Computed values

Crystal, Space group, System, Functional, Remark, Result
W4S5Se3, "Pm, no. 6", "Pm ordering, 25% unlike pairs", DFT-LDA, doubtful: it includes the strain energy of another functional's geometry, relative energy vs. the Pm ordering with 35% heteroatomic pairs -1.068 meV atom⁻¹
CaMg2PBi, "P3m1, no. 156", -, DFT (PBEsol), -, ΔHf -0.71 eV/atom